First-principles data

r²SCAN gives NiZrSb (P-6m2) a resistivity times mean free path along worst axis of 15.3 ×10⁻¹⁶ Ω m². r²SCAN predicts that GaMnCr4 (C2/m) has an electrons per atom (filled shells, Ga 4p) of 2.7 and a band centre from the Fermi level (filled shells, Ga 4p) of -3.69 eV. r²SCAN predicts that Pd4Ca5 (Pnma) has a nearest neighbours (Pd–Pd) of 2.70 Å and a nearest neighbours (Ca–Pd) of 2.87 Å. HSE gives ZnCa3ON2 (P4/mmm) a calculated band gap of 1.49 eV. r2SCAN shifted to the HSE06 gap gives Mn(N2H4)(SO4) (Pccn) a refractive index at 589 nm (along a) of 1.61, a refractive index at 589 nm (along b) of 1.65 and a refractive index at 589 nm (along c) of 1.61. r²SCAN predicts that Nb3SiC (Cmcm) has a states at the Fermi level of 0.44 per eV per atom. r²SCAN gives ZnNiCoGe (F-43m) an absorption of a small sphere in water (400 to 700 nm) of 17 μm²/μm³ and an absorption of a small sphere in water (700 to 1350 nm) of 9.2 μm²/μm³. r²SCAN predicts that PtRh2V (P4/mmm) has a states at Fermi level with spin-orbit coupling of 0.83 per eV per atom and a cohesive energy with spin-orbit coupling of 5.54 eV/atom. r²SCAN gives Sn4AlMg3Ba2 (P-4m2) a nearest neighbours (Mg–Sn) of 2.84 Å, a nearest neighbours (Al–Sn) of 2.90 Å and a nearest neighbours (Ba–Mg) of 3.76 Å. r2SCAN+U+rVV10 gives MnHgBr4 (R-3m) a sizes of spin moments (with spin-orbit coupling, Mn) of 4.59 μB and a net spin moment (with spin-orbit coupling) of 5.00 μB per formula unit. r²SCAN predicts that RhLa3 (Pnma) has a states at the Fermi level of 1.00 per eV per atom. r²SCAN gives Ir6RhV (P4/mmm) a mean Bader basin volume (V) of 8.4 Å³, a mean Bader basin volume (Rh) of 12.8 Å³ and a mean Bader basin volume (Ir) of 15.1 Å³. r²SCAN predicts that Ag2Cu2TiS4 (I-42m) has an electron effective mass of 1.90 m_e. r2SCAN+rVV10 predicts that HfNaCsSe3 (Cmcm) has a field gradient Vzz (Cs) of 8.46 ×10²¹ V/m², a field gradient's asymmetry (Cs) of 0.26, a quadrupole coupling size (Cs) of 0.702 MHz, a highest NQR line (Cs) of 0.149 MHz, a field gradient Vzz (Na) of 0.20 ×10²¹ V/m² and a field gradient's asymmetry (Na) of 0.63. r²SCAN gives La8Te (P-62m) a resistivity times mean free path along worst axis of 29.1 ×10⁻¹⁶ Ω m² and a spin polarisation of current of -23 %. r2SCAN+U predicts that Fe2Ba2As4O11 (I4/mcm) has a field gradient Vzz (Ba) of -4.16 ×10²¹ V/m², a field gradient's asymmetry (Ba) of 0.91, a quadrupole coupling size (Ba) of 23.7 MHz, a highest NQR line (Ba) of 13.4 MHz, a field gradient Vzz (Fe) of -1.54 ×10²¹ V/m² and a field gradient's asymmetry (Fe) of 0.00. r²SCAN gives InSi23 (Pm-3n) a mean Bader basin volume (In) of 21.3 Å³ and a mean Bader basin volume (Si) of 21.4 Å³. r2SCAN+rVV10 gives Ge3AsP2 (C2/m) an elastic constant (C11) of 41.3 GPa, an elastic constant (C12) of 30.5 GPa, an elastic constant (C13) of 18.0 GPa, an elastic constant (C22) of 151 GPa, an elastic constant (C23) of 14.8 GPa and an elastic constant (C33) of 107 GPa. r2SCAN+rVV10 predicts that Sn2ICl3 (C2/m) has a volume of 33.2 Å³/atom. r²SCAN predicts that Hg2NaIO6 (R-3) has a mean Bader basin volume (Na) of 7.6 Å³, a mean Bader basin volume (Hg) of 18.7 Å³, a mean Bader basin volume (I) of 8.4 Å³ and a mean Bader basin volume (O) of 12.9 Å³. r²SCAN gives SnRh4Sc5 (P4/mmm) a reflectance (450 nm) of 38 %, a reflectance (550 nm) of 48 %, a reflectance (633 nm) of 55 % and a reflectance (650 nm) of 56 %. r²SCAN predicts that Pd6La2As (C2/m) has a reflectance (450 nm) of 45 %, a reflectance (550 nm) of 46 %, a reflectance (633 nm) of 49 % and a reflectance (650 nm) of 50 %. r2SCAN+U gives MnTa2O6 (manganese(II) tantalate) (P-31m) an electron density of states mass of 3.0 m_e, an effective density of conduction states at 300 K of 1.3e+20 per cm³, a distance to the next conduction band of its spin of 0.14 eV, a hole mass of 3.6 m_e, a hole density of states mass of 9.3 m_e and an effective density of valence states at 300 K of 7.2e+20 per cm³. r2SCAN+rVV10 predicts that In2TlRbBr4 (P2/m) has a volume of 36.7 Å³/atom. r²SCAN predicts that TbSF (P4/nmm) (remark: 4f levels left out) has an energy above hull of 0.0 meV/atom and a density of 7.12 g/cm³. Measurements on TbSF (P4/nmm) find a density of 7.04 g/cm³ (tetragonal PbFCl type, X-ray density). r²SCAN predicts that In9Ag2Y3 (Immm) has a volume of 24.1 Å³/atom. r²SCAN predicts that In2Cr2TiS6 (C2/m) has a hole mass (normal to the ab plane) of 0.17 m_e, a hole mass (along a) of 1.1 m_e and a hole mass (along b) of 1.3 m_e. r2SCAN+U predicts that Cs2CuF4 (Cmce) has a quadrupole coupling size (Cu) of 95.0 MHz and a highest NQR line (Cu) of 47.5 MHz. r2SCAN+U gives MoPaCeO6 (P-31c) an energy above hull of 169 meV/atom and a density of 7.20 g/cm³. r²SCAN predicts that Ba3Al2SnGe (Imm2) has an electrons per atom (filled shells, Ba 5p) of 6.0, a band centre from the Fermi level (filled shells, Ba 5p) of -14.07 eV, an electrons per atom (filled shells, Al 3p) of 2.5, a band centre from the Fermi level (filled shells, Al 3p) of -2.38 eV, an electrons per atom (filled shells, Sn 5s) of 1.5 and a band centre from the Fermi level (filled shells, Sn 5s) of -7.23 eV. r²SCAN gives Y2ZrInC (P4/mmm) a colour CIELAB (L*) of 78, a colour CIELAB (a*) of -2, a colour CIELAB (b*) of 0.00 and a colour CIELAB (C*) of 2. r2SCAN+U+rVV10 gives RbLiMnCl4 (P21/m) a hole mass (along b) of 8.9 m_e, a hole mass (along c) of 13 m_e and a hole mass (normal to the bc plane) of 45 m_e.